Computed values

Within r²SCAN on r²SCAN+rVV10 geometries, a C atom (in a molecule with no bond to the surface; bonded to 2 H, N and C) of intact adsorbed (3-aminopropyl)triethoxysilane on (0001) face of beta-Si$_{3}$N$_{4}$ bearing 6.0 NH$_{2}$ and 6.0 NH species per square nanometre (adsorbate coverage of 0.67 per nm²) is found to have an initial-state Bader charge of C (no core hole) of 0.41 e, a Bader atomic charge q(C) in the core-hole final state, hole charge counted of -0.72 e and a gain in QTAIM electron population of the adsorbate due to the core hole (exaggerates the charge transfer) of 0.08.
Within r²SCAN on r²SCAN+rVV10 geometries, a C atom (in C4H12NSi; bonded to 2 H, N and C; one of 2 alike) of the adsorbed product of the step Si-H* + SiH2(NEt2)2 → Si-SiH2(NEt2)* + HNEt2 on dimerized (100) surface of Si$_{0.5}$Ge$_{0.5}$ with (2×1) periodicity and one hydrogen atom adsorbed on each dimer atom (adsorbate coverage of 0.82 per nm²) (remark: one random arrangement of the alloy; the product may have lower forms) is found to have an initial-state Bader charge of C (no core hole) of 0.43 e, a Bader atomic charge q(C) in the core-hole final state, hole charge counted of -0.69 e and a gain in QTAIM electron population of the adsorbate due to the core hole (exaggerates the charge transfer) of 0.40.